{"formula": "isolated Cr atom on suspended single-layer h-BN containing a hexavacancy (one hexagonal ring removed)", "case": "as-landed position, N_sheet = 66 with PBC", "xc": "r2SCAN+rVV10", "highest filled level relative to the vacuum (on the atom's side) [eV]": -5.14, "lowest empty level relative to the vacuum (on the atom's side) [eV]": -3.62}
{"formula": "isolated K atom on free-standing monolayer 1H-MoS2 with one Nb-for-Mo substitution", "case": "as-landed position, N_sheet = 81 with PBC", "xc": "r2SCAN+rVV10", "highest filled level relative to the vacuum (on the atom's side) [eV]": -5.06, "lowest empty level relative to the vacuum (on the atom's side) [eV]": -3.31}
{"formula": "individual Rh atom on a free-standing 1H-MoS2 membrane with a single-atom Mo vacancy", "case": "as-landed position, N_sheet = 80 with PBC", "xc": "HSE06+rVV10 on r2SCAN+rVV10 geometries", "highest filled level relative to the vacuum (on the atom's side) [eV]": -5.80, "lowest empty level relative to the vacuum (on the atom's side) [eV]": -4.84}
{"formula": "one Al atom on free-standing monolayer 1H-MoS2 with one S vacancy in the upper face, at 6% biaxial tension", "case": "where it lands from above, in a periodic sheet of 80 atoms", "xc": "HSE06+rVV10 on r2SCAN+rVV10 geometries", "highest filled level relative to the vacuum (on the atom's side) [eV]": -6.00, "lowest empty level relative to the vacuum (on the atom's side) [eV]": -5.67}
{"formula": "W on free-standing 1L h-BN with a V_B under +2% biaxial strain (tensile)", "case": "as-landed position, N_sheet = 71 with PBC", "xc": "HSE06+rVV10 on r2SCAN+rVV10 geometries", "highest filled level relative to the vacuum (on the atom's side) [eV]": -4.59, "lowest empty level relative to the vacuum (on the atom's side) [eV]": -1.69}
{"formula": "isolated Cr atom on substrate-free 1H-MoSe2 single layer with a through-thickness Se divacancy, one Se atom missing from each face at the same lateral site", "case": "as-landed position, N_sheet = 79 with PBC", "xc": "r2SCAN+rVV10", "highest filled level relative to the vacuum (on the atom's side) [eV]": -4.89, "lowest empty level relative to the vacuum (on the atom's side) [eV]": -4.20}
{"formula": "Au on free-standing pristine 1L h-BN under +2% biaxial strain (tensile)", "case": "as-landed position, N_sheet = 72 with PBC", "xc": "r2SCAN+rVV10", "highest filled level relative to the vacuum (on the atom's side) [eV]": -5.33, "lowest empty level relative to the vacuum (on the atom's side) [eV]": -3.89}